formula	symmetry	system	method	remark	result
In2NAs	P3m1	Cd substituting for In (site 3 of 6), 16.7% Cd	DFT (PBEsol)	-	density of states within about 0.4 eV of the Fermi energy 0.226 states/eV per atom
NbWS4	P-6m2	Ta(Nb), 25% Ta	optB88-vdW	-	density of states within about 0.4 eV of the Fermi energy 0.356 states/eV per atom
ScAlAs2	R-3m	S(As), 7.14% S	DFT (PBEsol)	-	density of states within about 0.4 eV of the Fermi energy 0.245 states/eV per atom
TiCrN2	P4/mmm	Mn(Cr), 1 in 8	r2SCAN meta-GGA	-	density of states within about 0.4 eV of the Fermi energy 0.303 states/eV per atom; spin polarisation of the electronic states near the Fermi level -18.22 %; total spin magnetic moment of the cell 22.16 μB; maximum local spin moment 3.923 μB
ordered Ta0.5Nb0.5N	Amm2	V(N) (q = 0), under +3% of biaxial strain in the (11-20) plane, 32-atom cell	DFT (PBEsol)	-	density of states within about 0.4 eV of the Fermi energy 0.275 states/eV per atom
Ti4Ge3Si5	C2	Al substituting for Ge (site 2 of 3), 1 in 9	DFT (PBEsol)	-	density of states within about 0.4 eV of the Fermi energy 0.387 states/eV per atom
ZrSeTe	P3m1	-	PBE+D3(BJ)	-	density of states within about 0.4 eV of the Fermi energy 0.268 states/eV per atom
HfPtSe4	P-3m1	Sb substituting for Se (next to 3 Pt), 25% Sb	rev-vdW-DF2	-	density of states within about 0.4 eV of the Fermi energy 0.454 states/eV per atom
TiTaAl6	P4/mmm	W(Ti), under +1% of biaxial strain in the (001) plane, 1 in 4	DFT (PBE)	-	density of states within about 0.4 eV of the Fermi energy 0.277 states/eV per atom
Co2FeSi	Fm-3m	-	DFT (PBE)	doubtful	density of states within about 0.4 eV of the Fermi energy 0.720 states/eV per atom; spin polarisation of the electronic states near the Fermi level -45.10 %
NbO	Pm-3m	Sb substituting for Nb, 8.33% Sb	DFT (PBEsol)	-	density of states within about 0.4 eV of the Fermi energy 0.396 states/eV per atom
ordered Hf0.5Ti0.5Te2	P-3m1	-	LDA+U	-	density of states within about 0.4 eV of the Fermi energy 0.355 states/eV per atom
YPtCd	I4mm	neutral Cd vacancy, 27-atom cell	DFT (PBEsol)	-	density of states within about 0.4 eV of the Fermi energy 0.399 states/eV per atom
CoNiPt6Si8	Cm	-	revTPSS	-	density of states within about 0.4 eV of the Fermi energy 0.262 states/eV per atom
copper cobalt sulfide	Fd-3m	-	WC	-	density of states within about 0.4 eV of the Fermi energy 0.514 states/eV per atom
Ga4Al3BN4As4	P3m1	Se(As) (next to 3 Al and 1 Ga), 1 in 8	r2SCAN meta-GGA	-	density of states within about 0.4 eV of the Fermi energy 0.083 states/eV per atom
Nb2MoSi6	C222	V(Mo) (q = 0), 36-atom cell	r2SCAN meta-GGA	-	density of states within about 0.4 eV of the Fermi energy 0.314 states/eV per atom
Cd2SnSe3	P-3m1	Sn(i) (q = 0), 24-atom cell	r2SCAN meta-GGA	-	density of states within about 0.4 eV of the Fermi energy 0.237 states/eV per atom
cadmium tin phosphide	R3m	-	DFT (PBE)	-	density of states within about 0.4 eV of the Fermi energy 0.164 states/eV per atom
alpha-tin	Fd-3m	Ga(Sn), 1 in 32	r2SCAN meta-GGA	doubtful	density of states within about 0.4 eV of the Fermi energy 0.140 states/eV per atom
TaNbW2S8	-	V(W) (q = 0) in a sheet, 36-atom cell	rev-vdW-DF2	doubtful	density of states within about 0.4 eV of the Fermi energy 0.491 states/eV per atom
HfZrS2Te2	Pm	-	LAK	-	density of states within about 0.4 eV of the Fermi energy 0.146 states/eV per atom
TiCuAl4	I4/mmm	-	DFT-LDA	doubtful	density of states within about 0.4 eV of the Fermi energy 0.757 states/eV per atom
RhPtO4	P3m1	-	PBE+D3(BJ)	doubtful	density of states within about 0.4 eV of the Fermi energy 0.458 states/eV per atom